Simulation summary

A Zn atom (bonded to 4 O at 1.87 to 2.42 Å) in InGaZnO4 in a low-density amorphous state at 4.75 g/cm³ (undefected host, quenched structure no. 7) was studied in r2SCAN meta-GGA (remark: such values missed their lab check; a learned potential made the glass), where its C_Q (e²qQ/h) of ⁶⁷Zn equals 47.6 MHz and its asymmetry parameter of the nuclear quadrupole interaction equals 0.50.

Within r2SCAN meta-GGA, a Zn atom (bonded to 4 O; to 5 O without the defect; 2.42 Å from the defect) at an O vacancy (charge +2; the missing O was bonded to 1 In and 3 Zn; nearest metals Zn at 1.8 Å, Zn at 2.4 Å, Zn at 2.5 Å, Zn at 2.9 Å and In at 3.2 Å) in a-In–Ga–Zn–O with cation ratio In:Ga:Zn = 5:1:6 (remark: such values missed their lab check; a learned potential made the glass) is found to have a C_Q (e²qQ/h) of ⁶⁷Zn of 15.1 MHz and an asymmetry parameter of the nuclear quadrupole interaction of 0.56.

Within r2SCAN meta-GGA, a Zn atom (bonded to 3 O; to 4 O without the defect; 1.81 Å from the defect) at an O vacancy (charge 0; the missing O was bonded to 1 In and 3 Zn; nearest metals Zn at 1.6 Å, Zn at 1.8 Å, In at 1.9 Å, Zn at 3.1 Å and Zn at 3.2 Å) in amorphous In-Zn oxide (In:Zn = 1:3) (remark: such values missed their lab check; a learned potential made the glass; it may ionize in a larger cell) is found to have a C_Q (e²qQ/h) of ⁶⁷Zn of -18.4 MHz and an asymmetry parameter of the nuclear quadrupole interaction of 0.72.

A Zn atom (bonded to 4 O; 3.85 Å from the defect) at an O vacancy holding two H (charge 0; as two H on metals; the missing O was bonded to 1 In, 1 Ga and 1 Zn; nearest metals Ga at 2.2 Å, Zn at 2.2 Å, In at 2.3 Å, Zn at 3.3 Å and Zn at 3.5 Å) in a-In–Ga–Zn–O with cation ratio In:Ga:Zn = 1:3:6 was studied in HSE06 on r²SCAN geometries (remark: such values missed their lab check; a learned potential made the glass), where its C_Q (e²qQ/h) of ⁶⁷Zn equals 24.5 MHz.

Within r2SCAN meta-GGA, a Zn atom (bonded to 4 O; 3.16 Å from the defect) at interstitial H (charge +1; as a hydroxyl; nearest metals In at 2.5 Å, In at 2.7 Å, In at 2.7 Å, Zn at 2.8 Å and Zn at 2.9 Å) in amorphous In-Zn-O with In:Zn = 1:1 (remark: such values missed their lab check; a learned potential made the glass; includes a lasting rearrangement of the glass) is found to have a C_Q (e²qQ/h) of ⁶⁷Zn of -14.1 MHz and an asymmetry parameter of the nuclear quadrupole interaction of 0.71.

A Zn atom (bonded to 4 O at 1.88 to 2.17 Å) in a-In–Ga–Zn–O with cation ratio In:Ga:Zn = 1:1:2 (undefected host, quenched structure no. 3) was studied in r²SCAN with semicore states (remark: such values missed their lab check; a learned potential made the glass), where its C_Q (e²qQ/h) of ⁶⁷Zn equals 31.4 MHz.

Within r²SCAN with semicore states, a Zn atom (bonded to 4 O at 1.94 to 2.03 Å) (the lower in coupling of 2 such) in amorphous In-Zn oxide (In:Zn = 1:2) (defect-free, quenched sample 2) (remark: such values missed their lab check; a learned potential made the glass) is found to have a C_Q (e²qQ/h) of ⁶⁷Zn of -13.1 MHz.

Within HSE06 on r²SCAN geometries, a Zn atom (bonded to 4 O; to 5 O without the defect; 4.00 Å from the defect) at interstitial H (charge -1; as H on metal; nearest metals Zn at 1.6 Å, Zn at 1.7 Å, Zn at 3.2 Å, Zn at 3.2 Å and Zn at 3.2 Å) in amorphous Ga-Zn oxide (Ga:Zn = 1:5) (remark: such values missed their lab check; a learned potential made the glass; usually not the lowest form at this charge; the sign means little, as η is near 1) is found to have a C_Q (e²qQ/h) of ⁶⁷Zn of -43.6 MHz.

A Zn atom (bonded to 4 O; 2.70 Å from the defect) at interstitial H (charge -1; as a hydroxyl; nearest metals Zn at 2.5 Å, Zn at 2.7 Å, Zn at 2.8 Å, Ga at 2.9 Å and Ga at 3.0 Å) in amorphous Ga-Zn-O with Ga:Zn = 1:2 was studied in LAK on r²SCAN geometries (remark: such values missed their lab check; a learned potential made the glass; it may ionize in a larger cell; metals trap two of the electrons, and in HSE06 such forms are almost never as stable as charge +1), where its C_Q (e²qQ/h) of ⁶⁷Zn equals 14.0 MHz.

A Zn atom (bonded to 4 O; 3.61 Å from the defect) at an O vacancy (charge 0; the missing O was bonded to 1 In, 1 Ga and 2 Zn; nearest metals Ga at 1.6 Å, Zn at 1.7 Å, In at 2.4 Å, Zn at 2.6 Å and Zn at 3.3 Å) in a-In–Ga–Zn–O with cation ratio In:Ga:Zn = 1:1:4 was studied in LAK on r²SCAN geometries (remark: such values missed their lab check; a learned potential made the glass), where its C_Q (e²qQ/h) of ⁶⁷Zn equals 14.8 MHz.

Within LAK on r²SCAN geometries, a Zn atom (bonded to 4 O; 2.58 Å from the defect) at interstitial H (charge +1; as a hydroxyl; nearest metals Ga at 2.4 Å, Ga at 2.5 Å, Ga at 2.5 Å, Zn at 2.6 Å and Zn at 2.7 Å) in amorphous Ga-Zn-O with Ga:Zn = 1:1 (remark: such values missed their lab check; a learned potential made the glass) is found to have a C_Q (e²qQ/h) of ⁶⁷Zn of 17.5 MHz.

Within LAK on r²SCAN geometries, a Zn atom (bonded to 5 O; to 4 O without the defect; 3.39 Å from the defect) at interstitial H (charge -1; as a hydroxyl; nearest metals Zn at 2.5 Å, Ga at 2.6 Å, Zn at 2.6 Å, Zn at 2.6 Å and In at 2.7 Å) in a-In–Ga–Zn–O with cation ratio In:Ga:Zn = 3:1:2 (remark: such values missed their lab check; a learned potential made the glass; it may ionize in a larger cell; metals trap two of the electrons, and in HSE06 such forms are almost never as stable as charge +1; includes a lasting rearrangement of the glass) is found to have a C_Q (e²qQ/h) of ⁶⁷Zn of 31.1 MHz.

A Zn atom (bonded to 4 O; 3.53 Å from the defect) at interstitial H (charge +1; as a hydroxyl; nearest metals In at 2.3 Å, Zn at 2.5 Å, In at 2.6 Å, Zn at 3.0 Å and In at 3.1 Å) in a-In–Ga–Zn–O with cation ratio In:Ga:Zn = 2:1:3 was studied in r2SCAN meta-GGA (remark: such values missed their lab check; a learned potential made the glass; the sign means little, as η is near 1), where its C_Q (e²qQ/h) of ⁶⁷Zn equals 9.1 MHz and its asymmetry parameter of the nuclear quadrupole interaction equals 0.90.

A Zn atom (bonded to 5 O; 3.90 Å from the defect) at interstitial H (charge -1; as H on metal; nearest metals Zn at 1.7 Å, Zn at 1.8 Å, In at 2.4 Å, In at 3.2 Å and Ga at 3.2 Å) in amorphous In-Ga-Zn oxide (In:Ga:Zn = 4:2:3) was studied in r2SCAN meta-GGA (remark: such values missed their lab check; a learned potential made the glass; usually not the lowest form at this charge; includes a lasting rearrangement of the glass), where its C_Q (e²qQ/h) of ⁶⁷Zn equals 35.8 MHz and its asymmetry parameter of the nuclear quadrupole interaction equals 0.29.

A Zn atom (bonded to 4 O at 1.92 to 1.99 Å) in amorphous In-Zn oxide (In:Zn = 1:5) (defect-free, quenched sample 1) was studied in r2SCAN meta-GGA (remark: such values missed their lab check; a learned potential made the glass), where its C_Q (e²qQ/h) of ⁶⁷Zn equals 12.2 MHz and its asymmetry parameter of the nuclear quadrupole interaction equals 0.89.